formula, symmetry, functional, remark, result
hexagonal CdS(11-20) covered by orthorhombic Cu2GeTe3(010), -, r2SCAN+rVV10 with HSE06 band edges, this method failed a lab check: a barrier's change between two metals on one substrate, electron barrier 0.397 eV; hole barrier 1.79 eV
cubic CdS(100)/tetragonal Cu2ZnSnSe4(100), -, r2SCAN+rVV10, -, work of separation 1.80 J/m²; shortest distance across 2.24 Å; interface dipole 0.599 eV
alumotantite (aluminum tantalate), -, DFT (r2SCAN), -, energy of formation -3.21 eV per atom
cubic MnO(100)/zircon-type ZrSiO4(110) interface, -, r2SCAN+rVV10 with HSE06 band edges, -, valence offset (film less substrate) 3.39 eV; conduction offset (film less substrate) -0.0879 eV
"GaAs/MgSSe (Se content 6.25%) heterostructure, coherently strained to (110)-oriented GaAs", -, HSE06 with spin–orbit coupling, -, hole barrier from the first layer into the second 2.53 eV; computed first layer's gap 1.30 eV; computed second layer's gap 4.34 eV
HfO2 with a CoZn metal gate, -, r2SCAN with HSE06 band edges, a learned potential made the glass; doubtful, hole barrier 4.05 eV
ZrTi2Sb, Cmcm, DFT (r2SCAN), -, density 6.41 g/cm³; energy above competing phases -30 meV/atom; cohesive energy 4.98 eV/atom; states at Fermi level 0.51 per eV per atom
face-centered cubic Pt(100)/cubic ScN(100), -, r2SCAN+rVV10, -, shortest distance across 2.09 Å; interface dipole 2.25 eV